Calculations on Hf0.5Zr0.5O2 in the tetragonal P42/nmc structure with Y replacing 12.5% of the cations, charge-balanced by vacancies on 3.12% of the O sites (stress-free, one quasi-random Hf14Zr14Y4O62 cell) with HSE06 on r2SCAN+rVV10 geometries (remark: the same calculation in r2SCAN+rVV10 missed its lab check) yield a total energy relative to the ferroelectric orthorhombic phase (Pca21) of -11.6 meV per formula unit.
With r2SCAN+rVV10, we obtain for non-polar orthorhombic (Pbcn) HfO2 with N on 6.25% of the anion sites and compensating vacancies on 3.12% of the O sites (stress-free, Hf32O58N4 cell) (remark: not checked against measurements) a total energy relative to the ferroelectric orthorhombic phase (Pca21) of 136.9 meV per formula unit.
Calculations on tetragonal P42/nmc ZrO2 with Gd and Ta substituting 12.5% and 12.5% of the cations, respectively (stress-free, one quasi-random Zr24Gd4Ta4O64 cell) with DFT (LDA) (remark: the same calculation in r2SCAN+rVV10 missed its lab check) yield a total energy relative to the ferroelectric orthorhombic phase (Pca21) of -26.4 meV per formula unit.
Calculations on P42/nmc-phase HfO2 whose cation sites are 12.5% Y and whose anion sites are 6.25% F (stress-free, one quasi-random Hf28Y4O60F4 cell) with DFT (LDA) (remark: the same calculation in r2SCAN+rVV10 missed its lab check; the tetragonal cell is distorted, and is tetragonal only on average) yield a total energy relative to the ferroelectric orthorhombic phase (Pca21) of 26.2 meV per formula unit.